DFT results

LaS$_2$Te$_4$Y (Amm2); r²SCAN+rVV10; shear modulus G 27 GPa; Young's modulus E 68 GPa
FePd2Be15 (P3m1); PBEsol; shear modulus G 131 GPa; Young's modulus E 305 GPa
F$_3$NO$_2$Zn (P6$_3$/m); r²SCAN+rVV10; shear modulus G 12 GPa; Young's modulus E 33 GPa
F$_5$GaZn (P$\bar{1}$); r2SCAN; shear modulus G 33 GPa; Young's modulus E 86 GPa
CoNi3Si8 (R-3m); r2SCAN; shear modulus G 78 GPa; Young's modulus E 203 GPa
As$_2$PbTe$_4$ (C2/m); r²SCAN+rVV10; shear modulus G 20 GPa; Young's modulus E 49 GPa
AlLa$_3$S$_7$Sc (P6$_3$); r2SCAN; shear modulus G 27 GPa; Young's modulus E 69 GPa
Cs$_2$CuKSiTe$_4$ (P2$_1$2$_1$2$_1$); r2SCAN; shear modulus G 9 GPa; Young's modulus E 21 GPa
O$_4$Sc$_3$ (Fd$\bar{3}$m); r2SCAN; shear modulus G 59 GPa; Young's modulus E 158 GPa
BaCa$_4$KNb$_8$O$_{24}$Sr$_2$ (Pmmm); r2SCAN; shear modulus G 90 GPa; Young's modulus E 231 GPa
O$_8$RuTi$_3$ (P2/m); r²SCAN+U; shear modulus G 114 GPa; Young's modulus E 296 GPa
MoSiTc$_2$ (P4/mmm); PBEsol; shear modulus G 85 GPa; Young's modulus E 232 GPa
La4In3 (R-3); r2SCAN; shear modulus G 17 GPa; Young's modulus E 46 GPa
InSbSe (P3m1); r²SCAN+rVV10; shear modulus G 14 GPa; Young's modulus E 36 GPa
Cs$_8$HgIn$_{10}$ (P4/nnc); r2SCAN; shear modulus G 7 GPa; Young's modulus E 16 GPa
Au$_2$PaSn (Fm$\bar{3}$m); PBEsol; shear modulus G 18 GPa; Young's modulus E 52 GPa